DFT results

GeO₄Ti in Cmmm by SevenNet-0 (machine-learned potential) -> volume 10.3 A^3/atom
EuSrO2 in P4/mmm, (110) surface, 7.7 Å film by DFT (PBE) -> near-Fermi-level density of states (DOS, window half-width ≈ 0.2 eV) 0.657 states/eV per atom, spin polarization P close to the Fermi level 82.88 %, largest single-site spin moment (m_max) 6.622 Bohr magnetons
Pt2Mo-type VNi2 in Immm, (010) surface, 8.9 Å film by DFT (PBE) -> near-Fermi-level density of states (DOS, window half-width ≈ 0.2 eV) 1.345 states/eV per atom
Nb2Cr2CN in P4mm, Ta substituting for Nb (next to 4 C and 1 N), 1 in 8 by DFT (r2SCAN) -> lattice parameter a 3.047 angstrom, c 7.290 angstrom, mean dopant–neighbour distance over the 5 closest atoms 2.181 angstrom, volumetric strain based on volume per atom -0.071 %
MoN₂W in Pnnm, (100) surface, 9.9-Å-thick slab by DFT (PBEsol) (remark: doubtful: it includes the strain energy of another functional's geometry) -> surface energy 2.36 J/m2
TeZn, thin (101̄0)-oriented layer, with a thickness of about 11 Å by hybrid DFT (HSE06) -> theoretical electronic band gap 2.58 eV
matlockite-type BaClF in P4/nmm, (100) surface, 11.1-Å-thick slab by PET-OMAD-S (machine-learned potential) -> surface energy 0.45 J/m2
Al₂Cu, thin (100)-oriented layer, with a thickness of about 13 Å by DFT (LDA) (remark: doubtful) -> near-Fermi-level density of states (DOS, window half-width ≈ 0.2 eV) 0.366 states/eV per atom
CdCl₂ in R3̄m, 2D sheet, 5-layer-thick film by r2SCAN+D4 -> electron affinity 4.15 eV
Al₃C₂GaO₂ in Pm by revPBE+D3 (remark: doubtful: it includes the strain energy of another functional's geometry) -> formation energy referenced to the R3m phases of Ga₂CO and Al₂CO -2.864 meV atom⁻¹
MgSe₂Zn in P3m1, (112̄0) surface, 4.1-Å-thick slab by DFT (PBEsol) -> electron affinity 3.34 eV
AgAl₅Ti₂ in P2, W_Ti defect (site 2 of 2), 12.5% W doping by DFT (r2SCAN) -> near-Fermi-level density of states (DOS, window half-width ≈ 0.4 eV) 0.599 states/eV per atom
GeSe₂Sn in Pmc2₁, neutral Ge_Sn defect, 32 atoms/cell by hybrid DFT (HSE06) -> theoretical widest DOS gap near the Fermi level EF 1.171 eV, theoretical E_gap (HOMO-LUMO) 1.171 eV
AgBa₂Si₃ in Fddd, In_Si defect (site 2 of 2), 1 out of 12 by DFT (PBEsol) (remark: doubtful: it includes the strain energy of another functional's geometry) -> substitutional energy 0.67 eV
In2AlAs3 in Imm2, (010) surface, 18.9 Å film by DFT (LDA) (remark: doubtful: it includes the strain energy of another functional's geometry) -> surface energy 0.66 J/m2
Fe₃Pt, thin (111)-oriented layer, approximately 9 Å thick, with Cu on the outermost Fe sites by DFT (PBE) -> work function φ 4.69 eV
AlBN₂, thin (112̄0)-oriented layer, parent-cubic {110} orientation, thickness of about 9 Å, with replacement of the outermost nitrogen by antimony by PBE+D3(BJ) -> electron affinity 3.56 eV
AgAu₆ in C2/m by DFT (PBEsol) -> lattice parameter a 9.139 angstrom, length of lattice vector b 4.078 angstrom, c 6.427 angstrom, crystallographic density Dx 18.07 g cm⁻³, average nearest-neighbor distance 2.864 angstrom, lattice angle β of the conventional cell 98.28 deg
Ni4GeSi, (010) film, about 10 Å thick (on the ordered crystal's own axes) by DFT (r2SCAN) -> work function φ 4.69 eV
hexagonal close-packed Ir by RPBE -> near-Fermi-level density of states (DOS, window half-width ≈ 0.4 eV) 1.146 states/eV per atom
FeTa2O6 in P42/mnm, (100) surface, 9.6 Å film by AM05 (remark: doubtful: it includes the strain energy of another functional's geometry) -> surface energy 1.08 J/m2
In2TeSe in R3m by r2SCAN+D4 -> harmonic mean of the directional hole effective masses 0.212 m_0
Ba₂N in R3̄m, (112̄0) surface, 3.9-Å-thick slab by DFT (LDA) (remark: doubtful) -> work function φ 0.43 eV
AlBi₂FeO₆ in R3 by DFT (PBE) (remark: not the ground state) -> largest single-site spin moment (m_max) 3.898 Bohr magnetons